r2SCAN+rVV10 run on CsTlGe2Te4 (P21/c), temperature: 300 finished: lattice thermal conductivity along the c axis at 300 K (BTE, r2SCAN) = 0.45 W/mK
r2SCAN run on HfCu2Se3 (C2/m), temperature: 300 finished: lattice thermal conductivity along the c axis at 300 K (BTE, r2SCAN) = 0.89 W/mK
r2SCAN+rVV10 run on KTlIn2TeSe3 (C2), temperature: 300 finished: lattice thermal conductivity along the c axis at 300 K (BTE, r2SCAN) = 0.49 W/mK
r2SCAN run on AlLaTeO6 (P312), temperature: 300 finished: lattice thermal conductivity along the c axis at 300 K (BTE, r2SCAN) = 7.14 W/mK
r2SCAN run on stannite-type GaZn2CuS4, temperature: 300 finished: lattice thermal conductivity along the c axis at 300 K (BTE, r2SCAN) = 16.61 W/mK
r2SCAN run on K2LiVO4 (P21/c), temperature: 300 finished: lattice thermal conductivity along the c axis at 300 K (BTE, r2SCAN) = 0.62 W/mK
r2SCAN run on Be4MoC3 (P6_3/mmc), temperature: 300 finished: lattice thermal conductivity along the c axis at 300 K (BTE, r2SCAN) = 24.70 W/mK, relative increase in r²SCAN κ_lat at T = 300 K on removing phonon-isotope scattering = 10.3 %
r2SCAN+rVV10 run on InKSb4 (C2), temperature: 300 finished: lattice thermal conductivity along the c axis at 300 K (BTE, r2SCAN) = 0.50 W/mK
r2SCAN run on thallic bromide (TlBr3) (Cccm), temperature: 300 finished: lattice thermal conductivity along the c axis at 300 K (BTE, r2SCAN) = 0.50 W/mK
r2SCAN run on ZnHgTe2 (I-42d), temperature: 300 finished: lattice thermal conductivity along the c axis at 300 K (BTE, r2SCAN) = 1.12 W/mK
r2SCAN run on Sn4In17Mg4Y5N30 (P3), temperature: 300, grain: 50 finished: lattice thermal conductivity along the c axis at 300 K (BTE, r2SCAN) = 15.94 W/mK, proportion of κ_lat remaining with grain-boundary scattering in 50 nm grains at 300 K (r²SCAN meta-GGA) = 28 %
r2SCAN+rVV10 run on VRbCs2Te3Se (Pmn2_1), temperature: 300 finished: lattice thermal conductivity along the c axis at 300 K (BTE, r2SCAN) = 0.21 W/mK
r2SCAN run on Ag2PdO3 (R3c), temperature: 300 finished: lattice thermal conductivity along the c axis at 300 K (BTE, r2SCAN) = 2.80 W/mK
r2SCAN+rVV10 run on AlCsTe2 (C2/c), temperature: 300 finished: lattice thermal conductivity along the c axis at 300 K (BTE, r2SCAN) = 0.28 W/mK
r2SCAN+rVV10 run on Mg2BeTeSe2 (Imm2), temperature: 300 finished: lattice thermal conductivity along the c axis at 300 K (BTE, r2SCAN) = 15.12 W/mK
r2SCAN run on WSc2N4 (Fd-3m), temperature: 300 finished: lattice thermal conductivity along the c axis at 300 K (BTE, r2SCAN) = 19.15 W/mK
r2SCAN+rVV10 run on zinc-blende MgSe (F-43m), temperature: 300 finished: lattice thermal conductivity along the c axis at 300 K (BTE, r2SCAN) = 25.41 W/mK
r2SCAN run on MgO2 (Pa-3), temperature: 300 finished: lattice thermal conductivity along the c axis at 300 K (BTE, r2SCAN) = 39.49 W/mK, relative increase in r²SCAN κ_lat at T = 300 K on removing phonon-isotope scattering = 6.5 %
r2SCAN+rVV10 run on CaBaSi (F-43m), temperature: 300 finished: lattice thermal conductivity along the c axis at 300 K (BTE, r2SCAN) = 3.78 W/mK
r2SCAN run on Na2Ga3N3H2 (R3m), temperature: 300 finished: lattice thermal conductivity along the c axis at 300 K (BTE, r2SCAN) = 5.41 W/mK
r2SCAN+rVV10 run on W2TeS3 (R3m), temperature: 300 finished: lattice thermal conductivity along the c axis at 300 K (BTE, r2SCAN) = 2.31 W/mK
r2SCAN run on Be2GeSiN4 (Pmn2_1), temperature: 300 finished: lattice thermal conductivity along the c axis at 300 K (BTE, r2SCAN) = 82.46 W/mK
r2SCAN run on cadmium(II) telluride (CdTe), temperature: 300 finished: lattice thermal conductivity along the c axis at 300 K (BTE, r2SCAN) = 6.18 W/mK [experiment: thermal conductivity = 0.06 W/(cm K) (298 K, approximate value)]
r2SCAN run on NbNaO2 (P6_3/mmc), temperature: 300 finished: lattice thermal conductivity along the c axis at 300 K (BTE, r2SCAN) = 8.80 W/mK